Calculated properties

formula & space group & method & result \\
\hline
Y$_{2}$Si & I4/mcm & MACE-MPA-0 (machine-learned potential) & elastic modulus C$_{44}$ 45.76 GPa; polycrystalline Poisson's ratio ν (Hill average) 0.238; longitudinal wave speed c$_{L}$ in a polycrystal 4.873 km s⁻¹; aggregate shear-wave velocity V$_{S}$ 2.859 km s⁻¹; Debye temperature (elastic) 320.4 K \\
LuTeCl & P4/nmm & SevenNet-l3i5 (machine-learned potential) & elastic modulus C$_{44}$ 21.62 GPa; polycrystalline Poisson's ratio ν (Hill average) 0.359; longitudinal wave speed c$_{L}$ in a polycrystal 3.606 km s⁻¹; aggregate shear-wave velocity V$_{S}$ 1.692 km s⁻¹; Debye temperature (elastic) 194.9 K \\
AgRbSe & P6$_{3}$/mmc & PET-OMat-S+D3(BJ) (machine-learned potential) & elastic modulus C$_{44}$ 14.45 GPa; polycrystalline Poisson's ratio ν (Hill average) 0.258; longitudinal wave speed c$_{L}$ in a polycrystal 3.240 km s⁻¹; aggregate shear-wave velocity V$_{S}$ 1.850 km s⁻¹; Debye temperature (elastic) 199.1 K \\
lithium aluminum diselenide & #164 & PET-MAD-S 1.6 (machine-learned potential) & elastic modulus C$_{44}$ 19.52 GPa; polycrystalline Poisson's ratio ν (Hill average) 0.262; longitudinal wave speed c$_{L}$ in a polycrystal 4.772 km s⁻¹; aggregate shear-wave velocity V$_{S}$ 2.711 km s⁻¹; Debye temperature (elastic) 337.9 K \\
Pd$_{2}$MgAs & Fm$\bar{3}$m & WC & elastic modulus C$_{44}$ 49.00 GPa; polycrystalline Poisson's ratio ν (Hill average) 0.388; longitudinal wave speed c$_{L}$ in a polycrystal 4.390 km s⁻¹; aggregate shear-wave velocity V$_{S}$ 1.877 km s⁻¹; Debye temperature (elastic) 252.4 K \\
Li$_{4}$HF$_{3}$ & Pm$\bar{3}$m & HSE06 hybrid DFT & elastic modulus C$_{44}$ 61.75 GPa; polycrystalline Poisson's ratio ν (Hill average) 0.192; longitudinal wave speed c$_{L}$ in a polycrystal 7.616 km s⁻¹; aggregate shear-wave velocity V$_{S}$ 4.702 km s⁻¹; Debye temperature (elastic) 769.8 K \\
Al$_{2}$GaBAs$_{4}$ & R3m & PET-OMat-S (machine-learned potential) & elastic modulus C$_{44}$ 38.63 GPa; polycrystalline Poisson's ratio ν (Hill average) 0.250; Vickers hardness (empirical model) 6.441 GPa; longitudinal wave speed c$_{L}$ in a polycrystal 5.485 km s⁻¹; aggregate shear-wave velocity V$_{S}$ 3.168 km s⁻¹; Debye temperature (elastic) 378.3 K \\
Na2AgTlCl6 & R3 & HISS & elastic modulus C$_{44}$ 6.59 GPa; polycrystalline Poisson's ratio ν (Hill average) 0.380; longitudinal wave speed c$_{L}$ in a polycrystal 3.124 km s⁻¹; aggregate shear-wave velocity V$_{S}$ 1.373 km s⁻¹; Debye temperature (elastic) 157.2 K \\
TiW$_{2}$Ta$_{3}$ & P3m1 & EAM (force field) & elastic modulus C$_{44}$ 72.80 GPa; polycrystalline Poisson's ratio ν (Hill average) 0.316; longitudinal wave speed c$_{L}$ in a polycrystal 4.489 km s⁻¹; aggregate shear-wave velocity V$_{S}$ 2.330 km s⁻¹; Debye temperature (elastic) 300.9 K \\
Zn$_{5}$S$_{3}$Te$_{2}$ & R3m & PET-OMAD-S (machine-learned potential) & elastic modulus C$_{44}$ 23.55 GPa; polycrystalline Poisson's ratio ν (Hill average) 0.308; longitudinal wave speed c$_{L}$ in a polycrystal 4.414 km s⁻¹; aggregate shear-wave velocity V$_{S}$ 2.326 km s⁻¹; Debye temperature (elastic) 274.0 K \\
HgPbNaKCl$_{6}$ & R3 & PET-MAD-S 1.6 (machine-learned potential) & elastic modulus C$_{44}$ 5.83 GPa; frequency of the highest optical mode at Γ in the computed cell 246.5 cm-1; ΔH$_{mix}$ relative to K$_{2}$PbHgCl$_{6}$ (R3) and Na$_{2}$PbHgCl$_{6}$ (R3) 6.874 meV per atom; polycrystalline Poisson's ratio ν (Hill average) 0.405; longitudinal wave speed c$_{L}$ in a polycrystal 2.949 km s⁻¹; aggregate shear-wave velocity V$_{S}$ 1.178 km s⁻¹ \\
Hg$_{3}$CdMgTe$_{5}$ & R3m & PET-OMat-S (machine-learned potential) & elastic modulus C$_{44}$ 11.78 GPa; polycrystalline Poisson's ratio ν (Hill average) 0.318; longitudinal wave speed c$_{L}$ in a polycrystal 2.848 km s⁻¹; aggregate shear-wave velocity V$_{S}$ 1.472 km s⁻¹; Debye temperature (elastic) 148.1 K \\